Compound & Space group & Case & Theory & Density of states within about 0.2 eV of the Fermi level [states/eV per atom] & Energy relative to the unstrained cell [meV/atom] & Uniaxial stress, positive in tension [GPa] \\
\hline
ordered BaAg2In1.5Ga0.5 & #115 & +1% uniaxial strain along [110] & GGA-PBEsol & 0.675 & 0.123 & 0.214 \\